Calculated properties

Formula & Symmetry & Theory & Remark & ΔEf [eV per atom] \\
\hline
monoclinic AgKIn2O2 & Cm & LAK & doubtful: it includes the strain energy of another functional's geometry & -1.1 \\
monoclinic Co3PtCu4 & P2/m & PET-OMat-S (machine-learned potential) & - & 0.1 \\
Ca2TeF2 & P-3m1 & DFT-PBEsol & - & -2.9 \\
trigonal Ti5Cu3Al2 & P3m1 & DFT-PBEsol & - & 0.0 \\